Calculated properties

Mg2Al4Te3S5 (space group P1) by r2SCAN → calculated density 3.18 g/cm^3, cohesive energy (E_coh) 3.92 eV atom⁻¹
YAsTe (space group #62) by r2SCAN → calculated density 6.34 g/cm^3, formation energy ΔEcp relative to the most competing phases -13 meV per atom, cohesive energy (E_coh) 4.45 eV atom⁻¹
NiGeSi2 (space group #166) by PBE → calculated density 4.65 g/cm^3, formation energy ΔEcp relative to the most competing phases 72 meV per atom, cohesive energy (E_coh) 4.59 eV atom⁻¹, DOS(EF) 0.22 per eV per atom
Tl2Co2Te2Cl (space group #65) by r2SCAN+rVV10 → calculated density 7.75 g/cm^3, formation energy ΔEcp relative to the most competing phases 105 meV per atom, cohesive energy (E_coh) 3.38 eV atom⁻¹